adsorbate-free Al(111) surface, ordered monolayer of the alcohol C4H10O (R-OH → RO* + ½ H2, R = butyl), coverage 3.63 molecules nm⁻², 1 per surface cell | BEEF-vdW on rev-vdW-DF2 geometries (remark: not checked against measurements) | bare-substrate work function 4.29 eV
adsorbate-free Cu(110) surface, ordered monolayer of the thiol C8H18S (R-SH → RS* + ½ H2, R = octyl), coverage 5.58 molecules nm⁻², 1 per surface cell | optB88-vdW on rev-vdW-DF2 geometries (remark: not checked against measurements; noisy by about 0.05 eV) | bare-substrate work function 4.75 eV